| formula | symmetry | case | method | result |
|---|---|---|---|---|
| CaMg2Zn9 | C2/m, monoclinic | - | r²SCAN+SOC | density of states within about 0.4 eV of the Fermi level 0.263 states/eV per atom |
| Sr3Al11 | Immm | neutral Al vacancy (6-fold site), 42-atom cell | r²SCAN | density of states within about 0.4 eV of the Fermi level 0.362 states/eV per atom |
| MgLaRhSi2 | I-4m2, tetragonal | - | HISS | density of states within about 0.4 eV of the Fermi level 0.308 states/eV per atom |
| LaRhNiGa2 | P4/nmm, tetragonal | neutral gallium vacancy (V_{Ga}) (5-fold site), 30 atoms/cell | BLYP | density of states within about 0.4 eV of the Fermi level 0.603 states/eV per atom |
| SrNi2Al9 | P6/mmm | Cu substituting for Ni, 1 in 12 | LDA | density of states within about 0.4 eV of the Fermi level 0.355 states/eV per atom |
| TaRe3S4Te4 | R3m | - | LDA | density of states within about 0.4 eV of the Fermi level 0.413 states/eV per atom |
| TiAu3Zn2 | P4/mmm, tetragonal | copper on the zinc site (Cu_{Zn}), 1 in every 8 substituted | r²SCAN | density of states within about 0.4 eV of the Fermi level 0.430 states/eV per atom; spin polarisation near the Fermi level 15.10 %; net spin moment of the cell 4.178 μB; largest spin moment on one atom 0.872 μB |
| CaNiRuGe2 | I-4m2 | - | LDA | density of states within about 0.4 eV of the Fermi level 0.458 states/eV per atom |
| Ca3Ag4Al7 | P-1, triclinic | - | r²SCAN | density of states within about 0.4 eV of the Fermi level 0.355 states/eV per atom |
| LaCu6In6 | C2/m | Au substituting for Cu (site 1 of 2), 1 in 12 | BLYP | density of states within about 0.4 eV of the Fermi level 0.293 states/eV per atom |
| Ru6RhAl7 | P4/mmm | - | r²SCAN | density of states within about 0.4 eV of the Fermi level 0.656 states/eV per atom |
| Si5C | P2/m, monoclinic | neutral silicon vacancy (V_{Si}) (site 3 of 5), 24 atoms/cell | r²SCAN | density of states within about 0.4 eV of the Fermi level 0.164 states/eV per atom |
| Ca2ZnNAs | P4/mmm, tetragonal | silicon on the arsenic site (Si_{As}), 1 in every 6 substituted | WC | density of states within about 0.4 eV of the Fermi level 0.125 states/eV per atom |
| Ca2PtPd | P4/mmm, tetragonal | silver on the palladium site (Ag_{Pd}), 1 in every 8 substituted | r²SCAN+rVV10 | density of states within about 0.4 eV of the Fermi level 0.261 states/eV per atom |
| A15 Mo3Sn | - | magnesium on the molybdenum site (Mg_{Mo}), 1 in every 24 substituted | r²SCAN | density of states within about 0.4 eV of the Fermi level 0.539 states/eV per atom |
| γ-molybdenum monocarbide | P-6m2, hexagonal | nickel on the molybdenum site (Ni_{Mo}), 1 in every 18 substituted | rMS-RPBEl | density of states within about 0.4 eV of the Fermi level 0.297 states/eV per atom |